DFT results

| compound | system | functional | average DOS within approximately ±0.2 eV of the Fermi level [states/eV per atom] | spin polarization ratio near the Fermi energy [%] | largest on-site spin moment [μ_B] |
|---|---|---|---|---|---|
| Sc2FeCo3 intermetallic | (10-10) surface slab, approximately 8 Å thick, indexed in the ordered unit cell, with Zr on the outermost Sc sites | HSE06 hybrid DFT | 0.420 | 5.38 | 2.933 |